{"compound": "clean Pt(111) surface", "system": "one impact of a neutral 4 eV Xe atom, angle to normal: 45°, impact parameters: 0.70 Å and 1.57 Å (two top-layer Pt atoms), slab temperature: 0 K", "method": "r²SCAN molecular dynamics", "remark": "not checked against measurements; one trajectory, not a mean", "kinetic energy of the reflected xenon atom [eV]": 2.32, "retained energy fraction of reflected Xe [%]": 58.0, "exit angle of the scattered Xe from the surface normal [deg]": 46, "deflection angle of the reflected Xe from its incoming direction [deg]": 89}